Simulation summary

At the ωB97X-D3(BJ) level, the reactant complex of the gas-phase protolysis HfF4 + (CH3)2NNH2 → Hf(CH3N(CH3)NH)F3 + HF (singlet) shows a Hf–F distance (bond broken in the reaction) of 1.97 angstrom, a Mayer bond order for the hafnium–fluorine bond that undergoes cleavage in the reaction of 0.81, a H–N distance (bond broken in the reaction) of 1.01 angstrom, a Mayer bond order for the hydrogen–nitrogen bond that undergoes cleavage in the reaction of 0.95, a Hf–N distance (bond formed in the reaction) of 2.37 angstrom and a Mayer bond order of the new Hf–N bond made by the reaction of 0.57.